DFT results

Formula	Space group	System	Theory	Remark	⁹¹Zr anisotropic hyperfine coupling constant b (A∥ = a + 2b) [MHz]
monoclinic ZrO₂	P2₁/c	(Mg_{Zr}–v_{O}) defect complex, charge -1, spin 1/2, on the O site with 3 Zr at a mean 2.09 Å, about C1 symmetry, nucleus: Zr with 7 O at 2.06 to 2.27 Å, 3.4 Å from the atom with the most spin	r2SCAN on HSE06 geometries	hardly checked against measurements for such a metal; the orbital term is left out, and may be large; the isotropic part lacks core polarization; in a test radical the isotropic part was over 25% off the all-electron value	0.49